First-principles data

crystal	symmetry	case	method	density of states within about 0.2 eV of the Fermi level [states/eV per atom]	mean Fermi velocity [10⁵ m/s]
Mo3Al	Pm-3m	on the lattice of Mo3Ni	DFT-r2SCAN	0.678	5.059